Within r2SCAN, an O atom (bonded to 1 Ga and 2 Zn; 3.05 Å from the defect) at interstitial H (charge +1; as a hydroxyl; nearest metals Ga at 2.4 Å, In at 2.7 Å, Ga at 2.8 Å, Zn at 2.9 Å and In at 3.5 Å) in a-InGaZnO4 (low density, 5.53 g/cc) (remark: not checked against measurements; a learned potential made the glass; without the cell's charged background, about 0.2 eV higher per unit of positive charge; with the core hole its sign may differ) is found to have an initial-state O 1s core-level shift (CLS) from the mean O binding energy in the defect-free film of 0.06 eV and an O 1s binding energy shift without final-state effects, relative to the same atom in the absence of the defect of 0.42 eV.